Computed values

ZnInGaO4 (zinc indium gallium oxide) (R3m), scandium substitutional on zinc (ScZn) / HSE06 / distance from the Sc atom to its nearest neighbour, O (charge +1) 2.00 Å / displacement of the Sc atom from the lattice site (charge +1) 0.07 Å